DFT results

According to DFT-r2SCAN, AcBaH3 [No. 156] has a net magnetic moment of 0.00 μB per atom.

At the rev-vdW-DF2 level, t-SnBaF4 shows a net magnetic moment of 0.00 μB per atom.

According to DFT-r2SCAN, Sc2Ba3O5S [No. 123] has a net magnetic moment of 0.00 μB per atom.

According to DFT-r2SCAN, KAsH2 [No. 44] has a net magnetic moment of 0.00 μB per atom.

At the DFT-r2SCAN level, InPt2S3 [No. 164] shows a net magnetic moment of 0.00 μB per atom.

According to r2SCAN+rVV10, TiMoO2(PO4)2 [C2/c] has a net magnetic moment of 0.00 μB per atom.

According to DFT-r2SCAN, LiSi6As3 [No. 12] has a net magnetic moment of 0.00 μB per atom.

At the DFT-HSE06 level, Ba2TeO5 [No. 123] shows a net magnetic moment of 0.00 μB per atom.

According to BEEF-vdW, Ca6N [P-3m1] has a net magnetic moment of 0.00 μB per atom.

According to r2SCAN+rVV10, Au2ThSi2 [No. 139] has a net magnetic moment of 0.00 μB per atom.

At the r2SCAN+D4 level, Sc3SbO6 [No. 147] shows a net magnetic moment of 0.00 μB per atom.

At the r2SCAN+rVV10 level, LiBa2Bi3 [P21/m] shows a net magnetic moment of 0.00 μB per atom.